Computed values

gas-phase reaction Ni(EtCp)2 + H2O → Ni(EtCp)(OH) + EtCpH / ωB97M-V//PBE0-D3(BJ) (remark: not checked against measurements) / 298 K reaction enthalpy 95.6 kJ mol⁻¹ / Gibbs free energy of reaction at 298 K and 1 bar 81 kJ mol⁻¹ / Gibbs free energy of reaction at 500 K and 1 bar 70 kJ mol⁻¹ / Gibbs free energy of reaction at 700 K and 1 bar 59 kJ mol⁻¹
gas-phase reaction CH3N(CH3)CH2CH2NCH2 → HN(CH3)2 + CH2CHNCH2 / r²SCAN-D4//PBE0-D3(BJ) (remark: not checked against measurements) / ΔH_r(T = 298 K) 60.6 kJ mol⁻¹
bimolecular gas-phase exchange PtCl2(CO)2 + Si2H6 → PtHCl(CO)2 + SiH3SiH2Cl / ωB97M-V//ωB97X-D3(BJ) (remark: not checked against measurements) / ΔH_r(T = 298 K) -67.6 kJ mol⁻¹ / molar Gibbs energy change on reaction at 100 °C and a pressure of 1 bar -78.5 kJ mol⁻¹ / molar Gibbs energy change on reaction at 200 °C and a pressure of 1 bar -81.3 kJ mol⁻¹ / molar Gibbs energy change on reaction at 300 °C and a pressure of 1 bar -84.0 kJ mol⁻¹ / molar Gibbs energy change on reaction at 400 °C and a pressure of 1 bar -86.7 kJ mol⁻¹
the gas-phase ligand exchange Pt(MeCp)(CH3)3 + Si2H6 → PtH(MeCp)(CH3)2 + CH3SiH2SiH3 / PW6B95-D3(BJ)//ωB97X-D3(BJ) (remark: not checked against measurements) / ΔH_r(T = 298 K) -51.3 kJ mol⁻¹